First-principles data

rev-vdW-DF2 predicts that the band of the Ge-H stretch of GeH3 bonded to Ge (one mode per cell) at the reacting site after the step Ge2H6(g) → GeH3* + GeH3* (at two bonded surface atoms (bare Si and bare Ge)) on otherwise H-covered Si(110) (1.3 nm² cell) (remark: not checked against measurements; the product may have lower forms) has an infrared intensity (per cell, field normal to the surface) of 0.3 km/mol.
PBEsol gives the band of the rock of CH3 bonded to C (mixed with the rock of CH2 bonded to C and Ru; the higher in wavenumber of 2 such; one mode per cell) at the reacting site after the step O-H* + Ru(EtCp)(dmpd) → O-Ru(dmpd)* + EtCpH (dmpd = 2,4-dimethylpentadienyl) on α-cristobalite SiO2(101) surface with 4.9 single silanol groups per nm² (slab model with a cell area of 1.6 nm²) (remark: not checked against measurements; the product may have lower forms) an infrared intensity (per cell, field normal to the surface) of 2.0 km/mol.
PBEsol gives the band of the O-H stretch of OH bonded to Ga (one mode per cell) at the reacting site before the step O-SnMe3* + H2O → O-SnMe2(OH)* + CH4 (earlier: SnMe4 binds at O-H and loses Me as CH4) on amorphous InGaZnO4 with 6.9 OH per nm² (1.2 nm² cell) (remark: not checked against measurements; one small patch, and a learned potential made the glass) an infrared intensity (per cell, field normal to the surface) of 7.1 km/mol.
rev-vdW-DF2 gives the band of the symmetric Mo-Si stretch of SiH bonded to four Mo (one mode per cell) at the reacting site after the step SiH2Cl* → SiH2* + Cl* (earlier: SiH2Cl2 dissociates at its bond to Cl) on Mo(110) (clean) (slab model with a cell area of 1.1 nm²) (remark: not checked against measurements; the product may have lower forms) an infrared intensity (per cell, field normal to the surface) of 1.0 km/mol.
r²SCAN+rVV10 gives the band of the Al-O stretch of O bonded to two Al and Ru (mixed with the bend of CH bonded to two C and Ru; one mode per cell) at the reacting site after the step O-H* + Ru(EtCp)2 → O-Ru(EtCp)* + EtCpH on hydroxylated α-Al2O3(0001) with a bridging OH density of 15.3 nm⁻² (slab model with a cell area of 1.4 nm²) (remark: not checked against measurements; the product may have lower forms) an infrared intensity (per cell, field normal to the surface) of 9.6 km/mol.
PBEsol gives the band of the scissor of CH2 bonded to C and N (mixed with the antisymmetric deformation of CH3 bonded to C; the lower in wavenumber of 2 such; one mode per cell) at the reacting site before the step N-Hf(NH2)(NEtMe)2* + NH3 → N-Hf(NH2)2(NEtMe)* + HNEtMe (earlier: Hf(NEtMe)4 binds at N-H and loses NEtMe as HNEtMe, then NH3 replaces the grafted group's NEtMe with NH2, releasing HNEtMe) on β-Si3N4(0001) with 6.0 NH2 and 6.0 NH per nm² (1.5 nm² cell) (remark: not checked against measurements) an infrared intensity (per cell, field normal to the surface) of 0.0 km/mol.
PBEsol gives the band of the Ge-N stretch of N bonded to two C and Ge (mixed with the skeletal bend at N bonded to two C and Ge; the higher in wavenumber of 2 such; one mode per cell) at the reacting site after the step Ge-H* + Hf(NEtMe)4 → Ge-NEtMe* + HfH(NEtMe)3 on H-terminated Ge(100)-(2×1) (one H per dimer atom) (slab model with a cell area of 1.3 nm²) (remark: not checked against measurements; the product may have lower forms) an infrared intensity (per cell, field normal to the surface) of 5.7 km/mol.
PBEsol gives the band of the rock of CH3 bonded to N (the highest in wavenumber of 3 such; one mode per cell) at the reacting site before the step NMe2* → MeN=CH2* + H* (earlier: NMe2 is adsorbed alone) on Ru(0001) (clean) (slab model with a cell area of 1.0 nm²) (remark: not checked against measurements) an infrared intensity (per cell, field normal to the surface) of 3.3 km/mol.